Calculated properties

Crystal & Method & Remark & Result \\
\hline
amorphous Al60La40 oxide & r²SCAN+rVV10 & a learned potential made the glass & dens. 4.70 g cm⁻³ \\
amorphous Hf78Y22 oxynitride with 33% N & r²SCAN+rVV10 & a learned potential made the glass; this method failed its lab check; its conductivities tend to be low & Allen-Feldman thermal conductivity at room temperature 0.805 W m-1 K-1; thermal diffusivity (300 K) 0.333 mm²/s \\